Relaxed structures from a DFT study of a vacancy of P next to interstitial H in GaP (F-43m)

They can include metastable forms, forms that only their symmetry keeps from distorting, and reference structures, such as a clean host or a free molecule. Many lattices were held, and may come from another functional. Learned potentials proposed many of the starting structures, and made any amorphous part.

A supercell with the defect (32 Ga, 1 H and 31 P atoms, charge -1, net moment 1 μB), relaxed in r2SCAN:
64
Lattice="0 0 10.9039 0 10.9039 0 -10.9039 0 0" pbc="T T T"
Ga -8.227 2.746 0.011
Ga -8.193 8.161 0.004
Ga -10.898 10.895 0.005
Ga -2.633 2.82 0.089
Ga -0.396 5.482 0.345
P -4.078 6.823 1.332
P -9.494 1.3 1.381
P -4.063 1.367 1.358
P -6.813 4.087 1.362
P -9.573 6.822 1.383
P -6.797 9.52 1.362
P -1.36 9.531 1.367
H -1.083 3.138 1.641
Ga -2.384 5.482 2.335
Ga -0.016 2.614 2.71
Ga -5.398 2.751 2.715
Ga -8.202 5.442 2.714
Ga -5.439 8.152 2.718
Ga -8.122 10.893 2.74
Ga -2.72 10.897 2.732
Ga -10.861 8.221 2.768
P -3.912 4.146 3.916
P -9.583 4.058 4.047
P -1.345 1.301 4.136
P -6.783 1.393 4.09
P -6.81 6.789 4.08
P -1.343 6.824 4.058
P -4.092 9.527 4.089
P -9.498 9.566 4.131
Ga -5.444 0.007 5.449
Ga -8.194 2.742 5.435
Ga -2.714 2.746 5.405
Ga -5.38 5.425 5.375
Ga -0.012 5.442 5.427
Ga -2.722 8.162 5.438
Ga -8.164 8.152 5.465
Ga -10.889 10.893 5.507
P -9.539 1.393 6.846
P -4.085 1.39 6.796
P -6.831 4.105 6.8
P -1.364 4.088 6.817
P -9.551 6.789 6.819
P -4.087 6.8 6.801
P -6.815 9.544 6.815
P -1.363 9.52 6.833
Ga -8.181 0.007 8.186
Ga -2.728 0.026 8.169
Ga -5.468 2.743 8.163
Ga -0.011 2.751 8.23
Ga -8.257 5.425 8.249
Ga -2.742 5.445 8.188
Ga -5.466 8.162 8.165
Ga -0.009 8.151 8.191
P -6.835 1.39 9.546
P -4.087 4.061 9.543
P -6.83 6.799 9.542
P -9.542 9.526 9.538
P -4.12 9.573 9.511
P -1.367 1.365 9.565
P -1.397 6.823 9.554
P -9.716 4.147 9.718
Ga -5.46 0.027 10.902
Ga -5.442 5.444 10.889
Ga -2.765 8.219 10.868

A supercell with the defect (32 Ga, 1 H and 31 P atoms, charge -1, net moment 1 μB), relaxed in HSE06:
64
Lattice="0 0 10.9039 0 10.9039 0 -10.9039 0 0" pbc="T T T"
Ga -8.229 2.745 0.01
Ga -8.197 8.159 0.004
Ga -10.903 10.896 0.006
Ga -2.652 2.828 0.072
Ga -0.404 5.477 0.345
P -4.081 6.821 1.329
P -9.494 1.298 1.381
P -4.063 1.368 1.354
P -6.814 4.085 1.361
P -9.576 6.815 1.382
P -6.799 9.518 1.36
P -1.362 9.526 1.365
H -1.025 3.223 1.701
Ga -2.379 5.479 2.323
Ga -10.897 2.61 2.733
Ga -5.397 2.749 2.715
Ga -8.2 5.44 2.715
Ga -5.441 8.151 2.717
Ga -8.122 10.89 2.739
Ga -2.72 10.896 2.727
Ga -10.864 8.215 2.767
P -3.909 4.147 3.91
P -1.345 1.298 4.136
P -6.782 1.39 4.089
P -9.569 4.057 4.061
P -6.81 6.79 4.079
P -1.344 6.816 4.056
P -4.092 9.526 4.084
P -9.5 9.564 4.129
Ga -5.443 0.003 5.448
Ga -8.186 2.736 5.444
Ga -2.716 2.745 5.402
Ga -5.379 5.423 5.371
Ga -0.01 5.44 5.431
Ga -2.722 8.159 5.434
Ga -8.165 8.151 5.464
Ga -10.89 10.89 5.508
P -9.54 1.389 6.848
P -4.085 1.388 6.793
P -6.83 4.107 6.8
P -1.365 4.085 6.816
P -9.55 6.789 6.82
P -4.089 6.8 6.797
P -6.816 9.543 6.814
P -1.366 9.517 6.831
Ga -8.182 0.003 8.187
Ga -2.729 0.024 8.169
Ga -5.472 2.738 8.158
Ga -0.011 2.748 8.233
Ga -2.742 5.444 8.183
Ga -5.466 8.161 8.164
Ga -0.009 8.15 8.19
Ga -8.259 5.423 8.252
P -6.836 1.388 9.545
P -4.099 4.067 9.531
P -6.833 6.8 9.541
P -1.397 6.821 9.549
P -9.546 9.526 9.538
P -4.121 9.572 9.509
P -1.372 1.366 9.566
P -9.721 4.147 9.721
Ga -5.46 0.024 10.902
Ga -5.447 5.444 10.889
Ga -2.766 8.214 10.865

A supercell with the defect (32 Ga, 1 H and 31 P atoms, charge -1, net moment 1 μB), relaxed in PBEsol:
64
Lattice="0 0 10.9039 0 10.9039 0 -10.9039 0 0" pbc="T T T"
Ga -8.222 2.747 0.008
Ga -5.421 5.442 0.004
Ga -8.184 8.16 0.004
Ga -10.888 10.893 0.001
Ga -2.606 2.742 0.12
Ga -0.366 5.465 0.348
P -9.518 1.329 1.376
P -4.084 1.347 1.372
H -1.283 2.997 1.441
P -6.814 4.091 1.364
P -9.572 6.828 1.385
P -4.064 6.824 1.353
P -6.806 9.525 1.37
P -1.36 9.54 1.366
Ga -2.378 5.464 2.361
Ga -0.092 2.688 2.634
Ga -8.14 0.011 2.736
Ga -5.405 2.755 2.723
Ga -8.202 5.447 2.721
Ga -5.44 8.16 2.724
Ga -2.725 10.893 2.743
Ga -10.864 8.23 2.766
P -3.914 4.151 3.921
P -9.597 4.062 4.033
P -1.35 1.329 4.112
P -6.79 1.4 4.094
P -6.808 6.794 4.086
P -1.341 6.829 4.059
P -4.093 9.528 4.102
P -9.5 9.577 4.129
Ga -2.718 2.747 5.408
Ga -8.197 2.758 5.433
Ga -5.379 5.432 5.386
Ga -0.005 5.447 5.428
Ga -2.722 8.16 5.446
Ga -10.894 0.011 5.49
Ga -5.449 0.014 5.454
Ga -8.166 8.16 5.464
P -9.536 1.4 6.84
P -4.084 1.393 6.802
P -6.818 4.105 6.813
P -1.362 4.091 6.816
P -9.544 6.793 6.823
P -4.077 6.792 6.818
P -6.812 9.544 6.818
P -1.356 9.525 6.824
Ga -8.176 0.014 8.181
Ga -2.73 0.015 8.161
Ga -5.442 2.754 8.187
Ga -0.003 2.755 8.225
Ga -2.723 5.441 8.209
Ga -5.46 8.162 8.17
Ga -0.002 8.159 8.19
Ga -8.244 5.432 8.251
P -1.354 1.347 9.545
P -6.828 1.394 9.546
P -9.528 9.528 9.536
P -4.113 9.567 9.517
P -4.037 4.048 9.593
P -6.813 6.793 9.554
P -1.374 6.824 9.566
P -9.71 4.151 9.717
Ga -5.468 0.015 10.9
Ga -2.755 8.212 10.876

A supercell with the defect (32 Ga, 1 H and 31 P atoms, charge -1, net moment 1 μB), relaxed in RPBE:
64
Lattice="0 0 10.9039 0 10.9039 0 -10.9039 0 0" pbc="T T T"
Ga -8.225 2.748 0.008
Ga -5.424 5.443 0.001
Ga -8.187 8.16 0.004
Ga -10.892 10.896 0.001
Ga -2.596 2.783 0.13
Ga -0.381 5.446 0.362
P -9.514 1.324 1.378
P -4.073 1.359 1.365
P -6.813 4.09 1.364
P -9.575 6.823 1.379
P -4.061 6.815 1.355
P -6.802 9.524 1.368
P -1.36 9.537 1.366
H -1.259 3.008 1.465
Ga -2.364 5.446 2.345
Ga -0.086 2.683 2.64
Ga -8.134 0.007 2.738
Ga -5.402 2.756 2.721
Ga -8.202 5.448 2.717
Ga -5.437 8.156 2.724
Ga -2.725 10.896 2.738
Ga -10.864 8.226 2.767
P -3.905 4.153 3.912
P -9.6 4.064 4.03
P -1.348 1.325 4.116
P -6.788 1.402 4.094
P -6.807 6.79 4.085
P -1.347 6.824 4.055
P -4.093 9.529 4.1
P -9.499 9.573 4.132
Ga -2.719 2.748 5.406
Ga -8.199 2.759 5.431
Ga -5.374 5.427 5.378
Ga -0.01 5.448 5.427
Ga -2.722 8.16 5.444
Ga -10.891 0.007 5.496
Ga -5.449 0.013 5.453
Ga -8.164 8.156 5.465
P -9.536 1.402 6.843
P -4.085 1.394 6.8
P -6.821 4.109 6.809
P -1.362 4.09 6.817
P -9.545 6.789 6.822
P -4.079 6.793 6.814
P -6.812 9.544 6.818
P -1.358 9.523 6.829
Ga -8.177 0.013 8.181
Ga -2.729 0.021 8.165
Ga -5.448 2.753 8.182
Ga -0.005 2.756 8.229
Ga -2.725 5.443 8.206
Ga -5.462 8.16 8.169
Ga -0.001 8.154 8.193
Ga -8.251 5.426 8.256
P -6.831 1.395 9.545
P -9.531 9.529 9.536
P -4.114 9.568 9.516
P -1.362 1.359 9.556
P -4.045 4.051 9.586
P -6.817 6.793 9.551
P -1.371 6.815 9.569
P -9.719 4.154 9.725
Ga -5.464 0.022 10.9
Ga -2.756 8.209 10.874
